Simulation summary

formula & symmetry & functional & result \\
\hline
monoclinic Ru$_4$H$_3$BC$_{12}$O$_{12}$ & Cm, No. 8 & r²SCAN with spin–orbit coupling & spin splitting of the valence band 5 meV; spin splitting of the conduction band 0.00 meV \\
C14H18BrNO3 & P-1 & r²SCAN with spin–orbit coupling & spin splitting of the valence band 0.00 meV; coefficient α of the SOC-induced valence-band spin splitting 0.00 eV Å; spin splitting of the conduction band 0.00 meV; spin-splitting coefficient α$_{CB}$ 0.00 eV Å \\